single Mo adatom on clean RuAl(110) | rev-vdW-DF2 | adatom–Ru bond length (shortest) at the lowest-barrier diffusion transition state 2.20 angstrom | transition-state height above the clean surface's topmost atom, for the lowest-barrier hop 1.71 angstrom | q_Bader at the saddle point of the easiest hop -0.21 e | magnitude of the adatom's Hirshfeld spin moment at the transition state of the lowest-barrier hop 0.00 Bohr magnetons
single Pt adatom on a 2-ML pseudomorphic Ru film on Pt(111) | r²SCAN+rVV10 (remark: the added element's arrangement is assumed) | shortest distance to an Ru atom at the most stable adsorption site 2.51 angstrom | z_ad − z_top(clean) at the lowest-energy site 1.78 angstrom | atoms-in-molecules (AIM) charge at the lowest-energy site -0.46 e | absolute value of the Hirshfeld-projected spin moment on the adatom, most stable site 0.00 Bohr magnetons | ΔE(hcp − fcc) -0.470 eV
a single Co adatom on Ru(0001) with In in a quarter of its top layer | DFT-PBEsol (remark: the added element's arrangement is assumed) | shortest distance to an Ru atom at the most stable adsorption site 2.32 angstrom | z_ad − z_top(clean) at the lowest-energy site 0.96 angstrom | atoms-in-molecules (AIM) charge at the lowest-energy site 0.04 e | absolute value of the Hirshfeld-projected spin moment on the adatom, most stable site 1.62 Bohr magnetons